Simulation summary

Q: What does r2SCAN ΔSCF on HSE06 geometries give for an O atom (bonded to 1 H at 0.96 Å and 1 Si at 1.62 Å with an angle of 118°; 4.5 Å into the amorphous SiO2 from the interface) in a stack of SiO2 on Si(111) (remark: atoms' shifts narrowly missed their lab check; one small model of the interface)?
A: The O 1s binding energy shift relative to the average inside the amorphous SiO2 is 0.42 eV.

Task: estimate the rev-vdW-DF2 result for the cleavage of the N,N'-dimethylacetamidinate ligand from AlH2(Me-amd) adsorbed on Cu(111) (both fragments remaining adsorbed) (Me-amd: N,N'-dimethylacetamidinate) (remark: this method missed its lab check; DFT didn't follow the whole path; a reactant or product has no intact minimum).
Answer: transition-state energy referenced to the vapor-phase reactant -0.54 eV

Task: estimate the rev-vdW-DF2//r2SCAN+rVV10 result for the removal of one surface atom as H2O(g) on rearranged form of bare β-Ga2O3(010), after adsorbing 5.1 HCl per nm² (1.37 nm² cell) (remark: not checked against measurements; a rebuilt layer, which a real surface needn't reach; an upper bound).
Answer: energy required for removal at the least strongly held site found, any ligands being taken from the surface 2.08 eV

Task: estimate the optB88-vdW//rev-vdW-DF2 result for the surface reaction CH2C_ads → CHC_ads + H_ads on single-crystal Mo(321) (remark: not checked against measurements).
Answer: energy change of the surface reaction, each species adsorbed on its own -0.70 eV

Q: What does optB88-vdW//rev-vdW-DF2 give for dissociation of adsorbed AlH(CH3)2Cl into Al(CH3)2Cl* and H* on Al-terminated θ-CuAl2(001) (remark: the same calculation in rev-vdW-DF2 missed its lab check; an adsorbate has partly split)?
A: The reaction barrier measured from the adsorbed reactant is 0.46 eV.

Task: estimate the r2SCAN+rVV10 result for the etch step *Al + *Cl → AlCl(g) (the Al is an adatom, and takes Cl from the terrace) on NiAl(110) with 1.1 Cl per nm² on its terrace (0.92 nm² surface cell).
Answer: r(Al-Cl) at the TS, bond formed 2.98 angstrom, Al-Cl separation at the saddle point (bond broken in the reaction) 3.30 angstrom, Ni-Cl distance at the transition state, a bond that the reaction breaks, shorter of two 2.57 angstrom, r‡(Ni-Cl), longer of two cleaved bonds 4.51 angstrom and lower bound on the imaginary frequency of the transition state 97 cm^-1

Task: estimate the scalar-relativistic r2SCAN result for an isolated pair of neutral Sb atoms (lowest electronic state found, spin-unrestricted).
Answer: Nα − Nβ at R = 0.35 Å 0.00, Nα − Nβ at R = 0.4 Å 0.00, Nα − Nβ at R = 0.45 Å 0.00, Nα − Nβ at R = 0.5 Å 0.00, Nα − Nβ at R = 0.6 Å 4 and Nα − Nβ at R = 0.7 Å 4

Task: estimate the r2SCAN+rVV10 result for Fe single atom + V_S(top) in free-standing 1T-HfS2 monolayer (as adsorbed, bottom-side approach).
Answer: Bader charge of Fe 0.31 e, Fe magnetic moment (Hirshfeld) 2.29 Bohr magnetons, total magnetisation 2 Bohr magnetons, nearest-neighbor Fe–S distance 2.20 angstrom and nearest-neighbor Fe–Hf distance 2.73 angstrom

Task: estimate the HSE06 result for a lithium interstitial in bixbyite In2O3 (Ia-3, no. 206) (lowest-energy state along the hop path) (remark: not checked against measurements).
Answer: lowest principal value of the force dipole tensor at defect charge q = +1, Fermi level at the top of the valence band (positive when it dilates the crystal) 4.7 eV, P2 (principal elastic dipole components ordered P1 ≤ P2 ≤ P3, positive = expansive), q = +1, EF = E_VBM 5.7 eV and highest principal component of the elastic dipole tensor, P_max (charge state +1, Fermi level at the valence band maximum, positive for expansion of the host) 7.7 eV

Task: estimate the r2SCAN ΔSCF on r2SCAN+rVV10 geometries result for a surface Zr atom (bonded to 6 O; 1.8 Å below the adsorbate-free surface's top heavy atom) beside reacted XeF2 (split into Xe (with no bond to the surface) and 2 × F (on Zr)) on (-111)-oriented monoclinic ZrO2 after surface hydroxylation (4.5 × 10¹⁴ OH/cm² in bridging sites) (at a coverage of 0.75/nm²) (remark: its lab check passed, but had no case like this; other products may be lower; less sure for a transition metal in a compound).
Answer: Zr 3d5/2 relative binding energy (substrate line set to zero) -0.01 eV, initial-state contribution to the Zr 3d5/2 core-level shift relative to the substrate peak -0.20 eV and final-state term of ΔEB(Zr 3d5/2) relative to the substrate peak 0.19 eV

Q: What does rev-vdW-DF2 give for the band of the Al-O stretch of OH bonded to two Al and Hf (mixed with the skeletal bend at Al bonded to six O; motion of the slab's own bonds; one mode per cell) at the reacting site after the step O-H* + HfI4 → O-HfI3* + HI on hydroxylated α-Al2O3(0001) with a bridging OH density of 15.3 nm⁻² (cell area 1.4 nm²) (remark: the product may have lower forms)?
A: The average length of the stretching bonds is 1.869 angstrom.

Q: What does r²SCAN give for Al0.75Sc0.25N in the flat-layer P6_3/mmc-type hexagonal structure (planarity imposed), 8.33% of cation sites occupied by B (on a wurtzite-phase (0001) template at +3% epitaxial strain, single quasirandom Al32Sc12B4N48 supercell) (remark: not checked against measurements)?
A: The energy relative to the wurtzite film is 127.8 meV per formula unit.

Task: estimate the one-shot HSE06 on r2SCAN+rVV10 orbitals and geometries result for an unsupported 6-cation-layer Hf0.5Zr0.5O2 (010) slab cleaved from the centrosymmetric orthorhombic Pbcn phase (indexed with a = 4.9 Å, b = 5.7 Å, c = 5.2 Å, alternating Hf/Zr layers, coverage of 2 H2O per 26 Å² surface cell on each side) (remark: not checked against measurements; it may have no barrier to the lower form; sensitive to the arrangement of H; only metastable).
Answer: ionization energy shift with respect to the bare film (referenced to the bulk band edge, average of both faces) -1.30 eV

Q: What does ωB97M-V//r2SCAN+rVV10 give for the reaction O-H* + HfCl4 → O-HfCl3* + HCl at a full inhibitor layer of (dimethylamino)trimethylsilane (bound by SiMe3(NMe2) + H* → SiC3H9* + C2H7N; 2.0 per nm²) on β-Si3N4(0001) with mixed OH/NH termination (6.0 and 6.0 groups per nm², respectively) (1.50 nm² supercell) (remark: not checked against measurements; the slab has a lower form)?
A: The overall reaction energy, separated reactants to separated products is 0.38 eV.

Q: What does r²SCAN give for a Ga atom (neighbours O at 1.84, 1.85 and 1.88 Å; H at 1.56 Å; nearest metal Ga at 3.09 Å; 1.56 Å from the defect) at an O vacancy holding one H (charge -1; as H on metal; the missing O was bonded to 1 In, 1 Ga and 1 Zn; nearest metals Ga at 1.7 Å, In at 2.1 Å, Zn at 2.5 Å, Ga at 2.9 Å and Ga at 3.1 Å) in amorphous In-Ga-Zn oxide (In:Ga:Zn = 1:2:1) (remark: not checked against measurements; a learned potential made the glass; it may ionize in a larger cell; metals trap two of the electrons, and in HSE06 such forms are almost never as stable as charge +1; without the cell's charged background, about 0.2 eV higher per unit of positive charge; with the core hole its sign may differ)?
A: The initial-state ΔBE(Ga 1s) vs. the Ga mean in the defect-free film is -0.05 eV and the ΔEB(Ga 1s, initial state) with respect to the same site in the defect-free cell is 0.28 eV.

Q: What does harmonic transition-state theory on r2SCAN+rVV10//rev-vdW-DF2 give for the reaction MoO(NH2)(OH)* + H* → MoO(NH2)* + H2O* on Mo/N-terminated β-Mo2N(001) (remark: the same calculation in rev-vdW-DF2 missed its lab check on barriers; the saddle is only one stage's, and another may be higher; a much lower path may exist; DFT didn't follow the whole path)?
A: The log10 of the forward rate coefficient in s⁻¹ per surface site at 200 °C, for unit coverages of the reactants is -7.2, the log10 of the forward rate coefficient in s⁻¹ per surface site at 300 °C, for unit coverages of the reactants is -3.7, the log10 of the forward rate coefficient in s⁻¹ per surface site at 400 °C, for unit coverages of the reactants is -1.3 and the log10 of the reverse reaction rate per site in s⁻¹ at unit coverages and 300 °C is 3.2.

Q: What does r2SCAN+rVV10 give for the etch step (*O)2SiF2 + H2O(g) → (*O)SiF2(OH) + *OH (H2O breaking the Si-O back bond) on α-quartz SiO2(0001) with 9.7 OH per nm², all in geminal Si(OH)2 pairs (1.44 nm² surface cell)?
A: The length of the Si–O bond formed in the reaction, in the product geometry is 1.62 angstrom and the length of the O–H bond formed in the reaction, in the product geometry is 0.97 angstrom.

Task: estimate the optB88-vdW//rev-vdW-DF2 result for the reaction Ru(C2H5)Cp(CO)2* + H* → Ru(C2H5)(CO)2* + CpH* on Ru(0001) precovered with 10.1 H per nm² (1.59 nm² cell) (remark: the same calculation in rev-vdW-DF2 missed its lab check on clean surfaces' barriers; the layer rearranges into a higher form than its reference, and a lower one may exist; the search may have missed a lower arrangement of the layer; a lower path, on which other bonds change too, may exist; only an estimate, as no saddle converged).
Answer: activation barrier with respect to the separately adsorbed reactants 2.05 eV

Task: estimate the r2SCAN+rVV10 result for tetragonal (P42/nmc) ZrO2 with N on 3.12% of the anion sites and F on 3.12% of the anion sites (Zr32O60N2F2 supercell, cell shape and volume relaxed to zero stress) (remark: not checked against measurements).
Answer: shortest pseudocubic lattice parameter 5.093 angstrom, bpc (apc ≤ bpc ≤ cpc) 5.093 angstrom and length of the longest pseudocubic cell edge 5.208 angstrom

Task: estimate the RPBE on rescaled PBEsol geometries result for the close-packed ledge of type A, with a fourfold microfacet, on (111)-oriented surfaces of NiSi2 (fluorite phase, monolayer step from vicinal (112), unreconstructed 8.8 Å terraces topped by an intact Si-Ni-Si triple layer, edge termination ranked second in stability by PBEsol at the middle of the chemical potential range, its most undercoordinated atom Si with 5 neighbors, 1 extra Si per repeat unit beyond bulk and terraces) (remark: the same calculation in r2SCAN+rVV10 missed its lab check).
Answer: formation energy per step period at the center of the chemical potential range bounded by the pure elements 893 meV, formation energy per unit length of step edge (chemical potentials centered between the pure-element bounds) 230.8 meV/Å, step formation energy per period in the Ni-rich limit (μ_Ni of pure Ni) 1128 meV and step formation energy per period in the Si-rich limit (μ_Si of pure Si) 659 meV

Task: estimate the RPBE result for a 6-atom Rh cluster on bare TiN(100) (lowest form found, unreacted with the surface) (remark: the same calculation in r2SCAN+rVV10 missed its lab check; a larger cell may hold a lower, longer shape).
Answer: average adatom–adatom binding energy per atom of the cluster, isolated-adatom reference (positive = attractive) 0.68 eV, energy cost of splitting off one atom as an isolated adatom 0.66 eV, energy per atom relative to the bulk metal 1.08 eV, binding energy per atom relative to free atoms (positive = bound) 3.90 eV, fragmentation energy into adsorbed clusters of 4 and 2 atoms 1.48 eV and fragmentation energy into adsorbed clusters of 3 and 3 atoms 1.76 eV

Q: What does HSE06 give for a titanium interstitial in monoclinic HfO2 (most stable configuration of each charge state) (remark: the spin is unsure; not checked against measurements)?
A: The ΔV_rel (q = +2, EF = EV) is 6.9 Å3, the trace of the relaxation volume tensor for q = +2, EF at the CBM is 7.0 Å3, the gradient of formation energy against tensile biaxial strain, (001) plane, charge +2, p-type limit (EF at VBM) is -114 meV/% and the dE^f/dε under [100] uniaxial tension, charge state +2, EF = EV is 52 meV/%.

Q: What does r2SCAN-D4//ωB97X-D3(BJ) give for the gas-phase dissociative ionization e⁻ + ZnMe(OSiH3) → ZnMe + SiH3O⁺ (rearranged) + 2 e⁻ (remark: not checked against measurements)?
A: The thermochemical reaction threshold ΔE(0 K) is 10.89 eV.

Q: What does r²SCAN give for antipolar orthorhombic (Pbca) HfO2 with Ca on 3.12% of the cation sites and compensating vacancies on 1.56% of the O sites (clamped to the polar phase's (111) plane at -2% biaxial strain, in its own lowest orientation, one quasi-random Hf31CaO63 cell) (remark: not checked against measurements)?
A: The shortest pseudocubic lattice parameter is 4.981 angstrom, the bpc (apc ≤ bpc ≤ cpc) is 5.050 angstrom and the length of the longest pseudocubic cell edge is 5.202 angstrom.